Computed values

Formula & Symmetry & System & Functional & Result \\
\hline
In2TaSbO8 & Cm & - & HSE06@PBE & calculated band gap 3.0 eV \\
HfZr2TaS8 & P2 & two-dimensional crystal, 2L & r2SCAN+D3(BJ) & density of states within about 0.2 eV of the Fermi level 0.331 states/eV per atom \\
Sn3SSe5 & R3 & two-dimensional crystal, 1L & PET-OMat-S+D3(BJ) (machine-learned potential) & formation energy -0.3 eV per atom \\
orthorhombic zinc silicon nitride (100) & Pna21 & slab thickness = 10.5 Å & LDA & ionization energy 5.6 eV \\